{"formula": "HfZrO4 (hafnium zirconium oxide)", "sg": "Pc, #7", "case": "Al–N defect pair (Al_Hf–N_O), ordered alloy, ground-state structure in each charge state", "xc": "DD-r2SCAN", "remark": "not checked against measurements", "trace of the relaxation volume tensor for q = +3, E_F at the VBM [Å³]": 2.1, "defect relaxation volume in charge state +3 at E_F = E_CBM [Å³]": 8.6}
{"formula": "α-quartz SiO2", "sg": "P3221", "case": "F on O's site next to a vacancy of Si, in its lowest form at each charge", "xc": "DD-r2SCAN", "remark": "not checked against measurements", "trace of the relaxation volume tensor for q = +1, E_F at the VBM [Å³]": -7.7, "defect relaxation volume in charge state +1 at E_F = E_CBM [Å³]": 13.0, "strain derivative of the defect formation energy, dE_f/dε, for biaxial tension in the (001) plane, q = +1, E_F at the VBM [meV/%]": 60, "strain sensitivity of the defect formation energy under [100] uniaxial tensile stress, signed minimum over orientations (q = +1, Fermi level at VBM) [meV/%]": -63, "upper limit over orientations of the formation energy vs. tensile strain slope, uniaxial stress along [100], charge +1, Fermi energy at the valence band edge [meV/%]": 123}
{"formula": "monoclinic Ga2O3", "case": "Zn dopant on a Ga site, ground-state structure at each charge state q", "xc": "DD-r2SCAN", "remark": "not checked against measurements", "relaxation volume ΔV_rel of the 0 charge state [Å³]": 3.7}
{"formula": "β-Si3N4", "sg": "P6_3/m, #176", "case": "vanadium dopant on a Si site, ground-state structure at each charge state q", "xc": "DD-r2SCAN", "remark": "not checked against measurements", "relaxation volume ΔV_rel of the 0 charge state [Å³]": 5.7}
{"formula": "Si", "case": "substitutional Ti impurity, ground-state structure at each charge state q", "xc": "r2SCAN", "relaxation volume ΔV_rel of the 0 charge state [Å³]": 9.3, "strain derivative of the formation energy in charge state 0 under tensile biaxial strain in the (001) plane [meV/%]": -71, "∂E_form/∂ε for [110] uniaxial loading with free lateral relaxation, tensile strain positive, charge 0 [meV/%]": -33}
{"formula": "4H-SiC", "case": "Ir dopant on a Si site, ground-state structure at each charge state q", "xc": "HSE06", "remark": "not checked against measurements", "relaxation volume ΔV_rel of the 0 charge state [Å³]": 5.9, "strain derivative of the formation energy in charge state 0 under tensile biaxial strain in the (001) plane [meV/%]": -96, "∂E_form/∂ε for [100] uniaxial loading with free lateral relaxation, tensile strain positive, charge 0 [meV/%]": -38}
{"formula": "Ru2Al3", "sg": "I4/mmm", "case": "Cl trapped at a vacancy of Ru, Cl next to 4 Ru and 5 Al, one Al atom moved from its own site to a site of Ru", "xc": "r2SCAN", "remark": "rough, from a coarse k-mesh", "V_rel [Å³]": 6.2}
{"formula": "monoclinic HfO2", "sg": "P2_1/c, #14", "case": "Al–F defect pair (Al_Hf–F_O), ground-state structure at each charge state q", "xc": "r2SCAN", "remark": "not checked against measurements", "relaxation volume ΔV_rel of the 0 charge state [Å³]": -2.6, "strain derivative of the formation energy in charge state 0 under tensile biaxial strain in the (001) plane [meV/%]": 135, "∂E_form/∂ε for [100] uniaxial loading with free lateral relaxation, tensile strain positive, charge 0 [meV/%]": 14}
{"formula": "Ta", "sg": "Im-3m, #229", "case": "interstitial C", "xc": "r2SCAN", "relaxation volume in a 216-site supercell [Å³]": 8.5, "minimum interatomic distance between the defect atom and Ta [Å]": 2.05, "QTAIM charge of the C defect atom [e]": -2.04}
{"formula": "B20 CoSi", "sg": "P2_13, #198", "case": "Mn dopant on a Co site", "xc": "PBEsol", "remark": "not checked against measurements", "V_rel [Å³]": 1.6, "site-projected magnetic moment at the solute, μ_solute [μB]": 0.0, "defect-induced magnetic moment change ΔM [μB]": 0.0, "dE_f/dε for biaxial strain in the (001) plane, tension positive [meV/%]": -30, "dE_f/dε (uniaxial stress ∥ [100], tensile ε > 0) [meV/%]": -11}
{"formula": "wurtzite BeO", "sg": "P6_3mc, #186", "case": "interstitial Cl, ground-state configuration along the migration path", "xc": "r2SCAN", "remark": "a rival form or path lies close; not checked against measurements", "trace of the relaxation volume tensor for q = -1, E_F at the VBM [Å³]": 27.8, "defect relaxation volume in charge state -1 at E_F = E_CBM [Å³]": 19.9}
{"formula": "bixbyite In2O3", "sg": "Ia-3, #206", "case": "interstitial Mn, ground-state configuration along the migration path", "xc": "PBEsol", "remark": "not checked against measurements", "trace of the relaxation volume tensor for q = +2, E_F at the VBM [Å³]": 10.7, "defect relaxation volume in charge state +2 at E_F = E_CBM [Å³]": 21.3}